DFT results

crystal	symmetry	theory	mean atomic volume [Å3/atom]
MgGeSb2	I-42d	r²SCAN	31.4
CaHf₃S₆	C2/m, monoclinic	r²SCAN+rVV10	22.1
CsTaI₆	C2/c, monoclinic	r²SCAN+rVV10	40.5
PrCr₂Si₂C	P4/mmm, tetragonal	PBEsol	14.0
Ba₂AgP	R3̄m, rhombohedral	r²SCAN+rVV10	37.7
PtSi₂	Pnnm, orthorhombic	r²SCAN	16.0
HoRh₃O₆	C2/m, monoclinic	r²SCAN	12.3
IrBe₂	Fddd, orthorhombic	r²SCAN+rVV10	10.1